BaCaY2S5 [P21/m]; r2SCAN; volume: 26.0 Å³ per atom
Bi3InO6 [R-3]; r2SCAN; volume: 16.6 Å³ per atom